Crystal; Case; Method; Result
[Mn(H₃SiO₄)(OH)(H₂O)₄] dissolved in water; "octahedral, sextet, ligand bound by 1 O, protonated at O ×3; ligand, in any protonation state: silicate"; ωB97M-V/SMD//B3LYP-D4 with no outer waters; "ε_HOMO -8.412 eV; E_LUMO (possibly a diffuse state) 0.463 eV; continuum solvation free energy ΔG_solv -250.1 kJ/mol; dipole moment 17.77 D"
aqueous [Cu(NH3)2(H2O)4]³⁺; octahedral, triplet; ωB97M-V/SMD//B3LYP-D4 with no outer waters; "ε_HOMO -12.072 eV; E_LUMO (possibly a diffuse state) -3.550 eV; continuum solvation free energy ΔG_solv -1961.3 kJ/mol; dipole moment about the center of mass 6.17 D"
aqueous [Sn(C2O4)(OH)]⁻; "distorted trigonal pyramidal, singlet, ligand bound by 2 carboxyl O; ligand, in any protonation state: oxalate"; ωB97M-V/SMD//B3LYP-D4 with no outer waters; "ε_HOMO -9.289 eV; E_LUMO (possibly a diffuse state) 0.807 eV; continuum solvation free energy ΔG_solv -283.3 kJ/mol; dipole moment about the center of mass 15.52 D"
aqueous [Sr(C2H5O7P2)(H2O)7]⁻; "dodecahedral, singlet, ligand bound by 1 phosphoryl O, protonated at alcohol O and phosphoryl O; ligand, in any protonation state: 1-hydroxyethane-1,1-diphosphonate"; ωB97M-V/SMD//B3LYP-D4 with no outer waters; "ε_HOMO -9.450 eV; E_LUMO (possibly a diffuse state) 0.454 eV; continuum solvation free energy ΔG_solv -579.4 kJ/mol; dipole moment about the center of mass 38.36 D"